Simulation summary

2H-MoS2 (P63/mmc) with F on 6.25% of the S sites (2.3×10²¹ cm⁻³), bulk layered crystal, periodic array of neutral dopants, at the undoped r2SCAN+rVV10 lattice, site symmetry m, no spin-orbit coupling by r2SCAN on r2SCAN+rVV10 geometries (remark: not checked against measurements; another form is close in energy, and other methods may prefer it) → E_K − Ec in the undoped host 0.065 eV, doping-induced change in the separation of the K conduction valley from the CB minimum -0.037 eV
vacant O site in amorphous InGaZnO₄ (3 K/ps quench), averaged across sites by r²SCAN (remark: a learned potential made the glass; not checked against measurements; the RPA puts such levels lower in energy; leaves out sites that trap nothing, so probably too deep for the whole film; some of its traps are shallow in r2SCAN, and may ionise in a larger cell) → (+2/0) charge transition level below the CBM -0.37 eV